Simulation summary

VPd₄Pt₄ [I4/mmm]
functional: DFT (r2SCAN)
average QTAIM atomic volume of V: 9.0 Å^3
average QTAIM atomic volume of Pd: 14.5 Å^3
average QTAIM atomic volume of Pt: 16.5 Å^3

SrBiBS₄ [P2₁/m]
functional: DFT (r2SCAN)
size of the Bi NMR quadrupolar coupling CQ: 261 MHz
maximum bismuth nuclear quadrupole resonance (NQR) frequency: 43.5 MHz
electric field gradient Vzz at B: 0.44 ×10²¹ V/m²
ηQ(B): 0.90
size of the B NMR quadrupolar coupling CQ: 0.433 MHz
maximum boron nuclear quadrupole resonance (NQR) frequency: 0.244 MHz

ErYCu₂O₂S₂ [P4mm]
functional: DFT (r2SCAN)
formation energy per atom: -2.26 eV atom⁻¹

Cd₂Pt₃O₈ [R-3m]
functional: DFT (r2SCAN)
mean atomic volume: 12.9 Å³ per atom

BiOF [R-3m]
functional: DFT (r2SCAN)
electron occupation of the 2p subshell per fluorine atom: 5.7
occupied F 2p band center relative to the valence band maximum: -3.48 eV

Ba₂Ga₃Te₆O₁₆F₅ [P4/mbm]
functional: hybrid DFT (HSE06)
theoretical minimum direct band gap: 4.79 eV
theoretical Eg^SOC: 4.72 eV
theoretical lowest direct bandgap including spin-orbit interaction: 4.73 eV

Ca₃AgIn₃Si₂ [P-62m]
functional: DFT (r2SCAN)
formation energy per atom: -0.49 eV atom⁻¹

Na₂ScPuTe₄ [P2/m]
functional: r2SCAN+rVV10
average QTAIM atomic volume of Na: 10.1 Å^3
average QTAIM atomic volume of Sc: 12.2 Å^3
average QTAIM atomic volume of Pu: 22.8 Å^3
average QTAIM atomic volume of Te: 47.2 Å^3

Zr₂TiPd₃ [Imma]
functional: DFT (r2SCAN)
resistivity × MFP, worst axis: 24.4 ×10⁻¹⁶ Ω m²

Rb₂RuTe₃O₁₂ [R-3m]
functional: DFT (r2SCAN)
electron effective mass in the ab plane: 3.4 mₑ
electron m* (∥ c): 36 mₑ

SmIr₂Ge₂ [P4/nmm]
functional: DFT (r2SCAN)
B0: 173 GPa

Ti₄C₃P [P6₃/mmc]
functional: DFT (r2SCAN)
unscreened Drude plasma frequency ħω_p: 3.70 eV
minimum unscreened plasma energy over polarizations: 2.93 eV
lowest volume plasmon energy Ep: 12.53 eV
total solar absorptance of an opaque surface: 47 %
visible light transmittance of a 10 nm film: 25 %
width of the hyperbolic region: 0.00 eV

C₆H₂Ag₂N₂O₄ [P4₃]
functional: r2SCAN+rVV10
density-of-states mass of conduction electrons: 5.6 mₑ
CB effective density of states at room temperature: 3.3e+20 cm^-3
energy separation between the two lowest conduction bands: 0.00 eV
hole effective mass mp*: 4.2 mₑ
valence band DOS mass: 3.7 mₑ
NV (300 K): 1.8e+20 cm^-3

CrCo₂InC [P4/mmm]
functional: DFT (r2SCAN)
resistivity × MFP, worst axis: 17.2 ×10⁻¹⁶ Ω m²
transport spin polarisation: -3 %

Fe₂IrCu [P4/mmm]
functional: DFT (r2SCAN)
theoretical band-gap energy: 0.00 eV

BiNiPuO₆ [P-31c]
functional: r2SCAN+U
Ni spin moment magnitude (with SOC): 1.67 μB
Pu spin moment magnitude (with SOC): 1.10 μB

SrRhPd2B [P4/mmm]
functional: DFT (r2SCAN)
formation energy per atom: -0.51 eV atom⁻¹

Au4Si [C2221]
functional: DFT (r2SCAN)
R at λ = 450 nm: 55 %
R at λ = 550 nm: 65 %
R at λ = 633 nm: 66 %
R at λ = 650 nm: 66 %

Ba₄As [Fdd2]
functional: r2SCAN+rVV10
saturation magnetization: 0.041 T
DOS spin polarization at EF: -14 %

Y₆Zn₅Sn [Immm]
functional: DFT (r2SCAN)
interband imaginary permittivity ε″ at 3 eV: 14
interband imaginary permittivity ε″ at 5 eV: 5.1

La₂YFeBi [P4/mmm]
functional: r2SCAN+rVV10
partial DOS of La 5d states at EF per eV and La atom: 0.74
partial DOS of La 4f states at EF per eV and La atom: 0.13
partial DOS of Y 4d states at EF per eV and Y atom: 0.47
partial DOS of Fe 3d states at EF per eV and Fe atom: 0.59
partial DOS of Bi 6s states at EF per eV and Bi atom: 0.008
partial DOS of Bi 6p states at EF per eV and Bi atom: 0.086

ZnAsF₅ [C2/c]
functional: DFT (r2SCAN)
theoretical minimum direct band gap: 5.30 eV

NaCl-type DyS
functional: DFT (r2SCAN)
density of states at the Fermi energy: 0.42 per eV per atom

RbPbBr₂Cl [I4/mcm]
functional: hybrid DFT (HSE06)
theoretical band-gap energy: 2.82 eV